Computed values

formula  symmetry  theory  remark  harmonic average of the effective mass of holes over crystal directions [m0]
ordered Sn$_{2.25}$Si$_{0.75}$O$_4$  C222, #21  SCAN  doubtful  1.695
AlBNAs  P-6m2  PBE+D3  doubtful  1.078
ScMg$_2$TaO$_6$  Pmm2, #25  DFT (PBEsol)  doubtful  3.760
YAl5N6  P-3m1  DFT (PBEsol)  doubtful: the gap is so narrow that the bands may be inverted  0.473